Calculated properties

When a surface Al atom (bonded to 3 O, and to Cl of the adsorbate; 0.1 Å below the adsorbate-free surface's top heavy atom) beside reacted SiH2Cl2 (split into ClH2Si (on O) and Cl (on Al)) on pristine am-Al2O3 surface (coverage 0.90 per nm²) is calculated with r2SCAN+rVV10 (remark: one small patch, and a learned potential made the glass; other products may be lower), the d_min(Al–O) is 1.71 Å, the d_max(Al–O) is 1.83 Å and the bond length between surface Al and adsorbate Cl is 2.12 Å.